Simulation summary

## V2InCs3Cl9 (space group #12)
r2SCAN+U+rVV10 results
electrons per atom (filled shells, Cs 5p): 6.0
band centre from the valence band top (filled shells, Cs 5p): -7.76 eV
electrons per atom (filled shells, In 5s): 1.8
band centre from the valence band top (filled shells, In 5s): -2.09 eV
electrons per atom (filled shells, In 5p): 0.9
electrons per atom (filled shells, V 3d): 3.5